formula  space group  theory  remark  highest zone-center phonon frequency [cm⁻¹]
YPdMgGe2  I-4m2  r2SCAN  without LO-TO splitting  309